DFT results

According to PBEsol on rescaled r2SCAN geometries, a N(i) center in V (vanadium) (space group Im-3m, #229) (N2 partial pressure of 1 bar, provided no compound precipitates) (remark: the same calculation in r2SCAN missed its lab check on heats of solution; run without spin, though r2SCAN would give the crystal moments; beyond the dilute limit, so only a formal value) has a log10 of the nitrogen solubility (atoms per host atom) at 100 °C of 39.4, a log10 of the nitrogen solubility (atoms per host atom) at 400 °C of 20.0 and a log10 of the nitrogen solubility (atoms per host atom) at 800 °C of 11.1.
At the DFT-r2SCAN level, a N(i) center in TaC (tantalum carbide) (space group Fm-3m, #225) (N2 partial pressure of 1 bar, provided no compound precipitates) (remark: not checked against measurements) shows a log10 of the nitrogen solubility (atoms per host atom) at 100 °C of -57.2, a log10 of the nitrogen solubility (atoms per host atom) at 400 °C of -33.6 and a log10 of the nitrogen solubility (atoms per host atom) at 800 °C of -22.6.
According to r2SCAN on rescaled RPBE geometries, a N(i) center in Fe (iron) (space group Im-3m, #229) (ferromagnetic phase, N2 pressure of 1 bar, in the absence of compound formation) (remark: the same calculation in RPBE missed its lab check on heats of solution; this functional tends to overestimate metals' moments; beyond the dilute limit, so only a formal value) has a log10 of the nitrogen solubility (atoms per host atom) at 100 °C of 0.3 and a log10 of the nitrogen solubility (atoms per host atom) at 400 °C of -1.6.
At the PBEsol on rescaled r2SCAN geometries level, a N(i) center in Zr (zirconium) (space group P6_3/mmc, #194) (in equilibrium with NH3 and H2 at 1 bar each, compound phases excluded) (remark: the same calculation in r2SCAN missed its lab check on heats of solution; beyond the dilute limit, so only a formal value) shows a log10 of the nitrogen solubility (atoms per host atom) at 100 °C of 43.7, a log10 of the nitrogen solubility (atoms per host atom) at 400 °C of 24.8 and a log10 of the nitrogen solubility (atoms per host atom) at 800 °C of 16.3.
According to DFT-r2SCAN, a N(i) center in OsAl (space group Pm-3m, #221) (N2 partial pressure of 1 bar, provided no compound precipitates) (remark: not checked against measurements) has a log10 of the nitrogen solubility (atoms per host atom) at 100 °C of -18.4, a log10 of the nitrogen solubility (atoms per host atom) at 400 °C of -12.2 and a log10 of the nitrogen solubility (atoms per host atom) at 800 °C of -9.2.
According to r2SCAN+rVV10 on rescaled r2SCAN geometries, a N(i) center in Al (aluminum) (space group Fm-3m, #225) (in equilibrium with NH3 and H2 at 1 bar each, compound phases excluded) (remark: the same calculation in r2SCAN missed its lab check on heats of solution; beyond the dilute limit, so only a formal value) has a log10 of the nitrogen solubility (atoms per host atom) at 100 °C of 4.7, a log10 of the nitrogen solubility (atoms per host atom) at 400 °C of 3.2 and a log10 of the nitrogen solubility (atoms per host atom) at 800 °C of 2.8.
At the PBEsol on rescaled RPBE geometries level, a N(i) center in Co (cobalt) (space group P6_3/mmc, #194) (ferromagnetic phase, N2 pressure of 1 bar, in the absence of compound formation) (remark: the same calculation in RPBE missed its lab check on heats of solution) shows a log10 of the nitrogen solubility (atoms per host atom) at 100 °C of -6.0, a log10 of the nitrogen solubility (atoms per host atom) at 400 °C of -5.4 and a log10 of the nitrogen solubility (atoms per host atom) at 800 °C of -5.0.
At the RPBE level, N trapped at a vacancy in Ni (space group Fm-3m) (ferromagnetic, vacancies in equilibrium, under 1 bar each of NH3 and H2, if no compound forms) (remark: not checked against measurements) shows a log10 of the nitrogen solubility (atoms per host atom) at 100 °C of -33.0, a log10 of the nitrogen solubility (atoms per host atom) at 400 °C of -17.4 and a log10 of the nitrogen solubility (atoms per host atom) at 800 °C of -10.0.
At the PBEsol on rescaled r2SCAN geometries level, a N(i) center in Pd2Si (palladium silicide) (space group P-62m, #189) (N2 partial pressure of 1 bar, provided no compound precipitates) (remark: not checked against measurements) shows a log10 of the nitrogen solubility (atoms per host atom) at 100 °C of -30.9, a log10 of the nitrogen solubility (atoms per host atom) at 400 °C of -19.1 and a log10 of the nitrogen solubility (atoms per host atom) at 800 °C of -13.6.
At the r2SCAN+rVV10 on rescaled r2SCAN geometries level, N trapped at a vacancy in W (space group Im-3m) (vacancies in equilibrium, under 1 bar of N2, if no compound forms) (remark: not checked against measurements) shows a log10 of the nitrogen solubility (atoms per host atom) at 100 °C of -36.3, a log10 of the nitrogen solubility (atoms per host atom) at 400 °C of -21.8 and a log10 of the nitrogen solubility (atoms per host atom) at 800 °C of -15.0.